## Ru2RhAl3 (space group P4/mmm, #123), (1 1 0) facet, t_film = 6.3 Å
HSE results
remark: doubtful: it includes the strain energy of another functional's geometry
surface energy: 2.4 J/m2

## Y5SbBi4 (space group Immm, #71), (1 0 0) facet, t_film = 6.6 Å
SevenNet-l3i5 (machine-learned potential) results
surface energy: 0.9 J/m2

## AuAg2Sn (space group I-4m2), (100) surface, 4.3 Å film
HSE results
remark: doubtful: it includes the strain energy of another functional's geometry
surface energy: 0.7 J/m2

## FeRh5Ga4 (space group P4/mmm, #123), (1 1 0) facet, t_film = 8.4 Å
BEEF-vdW results
remark: doubtful: it includes the strain energy of another functional's geometry
surface energy: 1.3 J/m2